First-principles data

crystal, system, theory, remark, quadrupole coupling C_Q of ¹⁷O [MHz]
underdense amorphous InGaZnO₄ of density 5.24 g/cm³, "O atom (bonded to 1 In, 1 Ga and 2 Zn; to 1 Ga and 2 Zn without the defect; 2.15 Å from the defect) at an O vacancy (charge 0; the missing O was bonded to 2 Ga and 1 Zn; nearest metals Ga at 1.5 Å, Ga at 1.6 Å, Zn at 1.9 Å, Zn at 3.1 Å and Ga at 3.7 Å)", HSE06 on r2SCAN geometries, such values missed their lab check; a learned potential made the glass, 3.26
amorphous Ga2O3, "O atom (bonded to 3 Ga at 1.83 to 1.89 Å), defect-free, quenched sample 4", r2SCAN with semicore states, such values missed their lab check; a learned potential made the glass, 6.59